DFT results

monoclinic HfO2, La–vacancy defect pair (La_Hf–V_O), charge +2, spin 1/2, on the O site with 3 Hf at a mean 2.08 Å, about C1 symmetry, nucleus: O with 3 Hf at 2.13 to 2.59 Å and 1 O at 2.39 Å, with the most spin; DD-PBE0 on HSE06 geometries; ¹⁷O A_iso -46.5 MHz; b(¹⁷O) in A∥ = a + 2b -108 MHz; ¹⁷O quadrupolar coupling constant CQ -11.0 MHz; spin density integrated over the atom's Voronoi cell 0.699 electrons
quartz (SiO2) in P3221, vanadium substituting for Si, charge 0, spin 1/2, about C2 symmetry, nucleus: O with 1 Si at 1.62 Å and 1 V at 1.76 Å, 1.76 Å from the atom with the most spin, mean of 2 alike; HSE06 hybrid DFT; ¹⁷O A_iso 2.53 MHz; b(¹⁷O) in A∥ = a + 2b -5.63 MHz; ¹⁷O quadrupolar coupling constant CQ -3.36 MHz; asymmetry parameter η 0.26; spin density integrated over the atom's Voronoi cell 0.012 electrons; PAW-sphere p spin population of the atom -0.001 electrons
alpha-Al2O3, F–H defect pair (F_O–H_i), charge +1, spin 1/2, about C1 symmetry, nucleus: O with 4 Al at 1.87 to 1.97 Å and 1 H at 2.06 Å, 2.06 Å from the atom with the most spin; HSE06 hybrid DFT (remark: this charge is never the stable one); ¹⁷O A_iso -35.4 MHz; b(¹⁷O) in A∥ = a + 2b -8.67 MHz; ¹⁷O quadrupolar coupling constant CQ 2.23 MHz; asymmetry parameter η 0.43; spin density integrated over the atom's Voronoi cell 0.047 electrons; s-orbital spin population in the atom's PAW sphere 0.004 electrons